Q: What does DFT-r2SCAN give for SnYCa<sub>2</sub>N (No. 123)?
A: The orbital-resolved DOS at E<sub>F</sub> for Ca 3d (eV⁻¹ per Ca atom) is 0.018, the orbital-resolved DOS at E<sub>F</sub> for Y 4d (eV⁻¹ per Y atom) is 0.057, the orbital-resolved DOS at E<sub>F</sub> for Sn 5s (eV⁻¹ per Sn atom) is 0.001, the orbital-resolved DOS at E<sub>F</sub> for Sn 5p (eV⁻¹ per Sn atom) is 0.056 and the orbital-resolved DOS at E<sub>F</sub> for N 2p (eV⁻¹ per N atom) is 0.007.